| Formula | Space group | Case | Theory | γ$_{surf}$ [J/m²] |
|---|---|---|---|---|
| titanium oxide (Ti$_{4}$O$_{5}$) | I4/m, No. 87 | (001) face | DFT-r2SCAN | 1.1 |